Within r2SCAN+rVV10, a surface C atom (bonded to 3 C, and to Hf of the adsorbate; 0.2 Å above the adsorbate-free surface's top heavy atom) beside intact adsorbed HfCl4 on bare diamond(100), with symmetric dimers (2×1) (coverage 0.99 per nm²) (remark: a lower magnetic state wasn't used) is found to have a shortest bond length C-C of 1.54 Å, a longest bond length C-C of 1.60 Å and a bond length C-Hf (to the adsorbate) of 2.33 Å.

Within r2SCAN+rVV10, a C atom (in C13H17HfO; bonded to 3 C and Hf; one of 2 alike) of reacted Hf(MeCp)2Me(OMe) (split into C13H17HfO (on O) and CH3 (on Ru)) on Ru(0001), with a quarter layer of O in hcp hollows (2×2) (coverage 0.57 per nm²) (remark: other products may be lower) is found to have a shortest bond length C-C of 1.42 Å, a longest bond length C-C of 1.49 Å, a bond length C-Hf of 2.54 Å and a height above the adsorbate-free surface's top heavy atom of 2.6 Å.

Within r2SCAN+rVV10, a C atom (bonded to 4 C) of intact adsorbed dicobalt hexacarbonyl tert-butylacetylene on hydroxylated monoclinic ZrO2(-111), with 4.5 bridging OH per nm² (coverage 0.75 per nm²) (remark: at best metastable, as a reacted form is lower) is found to have a shortest bond length C-C of 1.50 Å, a longest bond length C-C of 1.54 Å and a height above the adsorbate-free surface's top heavy atom of 3.8 Å.

Within r2SCAN+rVV10, a C atom (bonded to 2 C and O) of intact adsorbed acetylacetone (enol) on clean silicon (111) surface with its 2×2 adatom–rest-atom reconstruction (surface coverage 0.65 nm⁻²) (remark: the real surface's full reconstruction is left out; at best metastable, as a reacted form is lower) is found to have a shortest bond length C-C of 1.34 Å, a longest bond length C-C of 1.49 Å, a bond length C-O of 1.39 Å and a height above the adsorbate-free surface's top heavy atom of 1.8 Å.

A C atom (in C5H7O; bonded to 2 C and O, and to 2 Ti of the surface) of reacted acetylacetone (enol) (split into C5H7O (on Ti), O (on Ti) and H (on Ti)) on clean (0001) surface of titanium (surface coverage 0.84 nm⁻²) was studied in r2SCAN+rVV10 (remark: other products may be lower), where its shortest bond length C-C equals 1.45 Å, its longest bond length C-C equals 1.51 Å, its bond length C-O equals 1.53 Å, its shortest bond length C-Ti (to the surface) equals 2.20 Å, its longest bond length C-Ti (to the surface) equals 2.41 Å and its height above the adsorbate-free surface's top heavy atom equals 1.8 Å.